Computed values

When the aqueous cleavage of the B-O bond of B(OH)F-OSi(OH)3 (a cluster model of borosilicate glass) by two HF (3 additional explicit water molecules, 1 M preassociated etchant, associative pathway) is calculated with PBE0-D3(BJ)/SMD//B3LYP-D4 (remark: this method missed its lab check; no saddle was found, so a constrained structure stands in for it), the free energy of the second transition state (B–O bond breaking and 3 hydrogen transfers) with respect to the isolated reactants at 25 °C is 31.7 kJ/mol.
We ran LC-ωPBE-D3(BJ)/SMD//B3LYP-D4 on the aqueous cleavage of the Si-O bond of Si-OH at a corner of the cage Si4O6, whose other corners bear H (a cluster model of SiO2) by water (model with 3 extra explicit waters, reacting associatively in pure water) (remark: this method missed its lab check; in ωB97M-V/SMD it lies below a neighboring minimum, so is no barrier from that side) and found that its Gibbs energy ΔG of transition state 2 (transfer of hydrogen) relative to the infinitely separated reactants at 25 °C is 36.9 kJ/mol and its TS3 free energy referenced to the free reactants (H transfer, 25 °C) is 37.8 kJ/mol.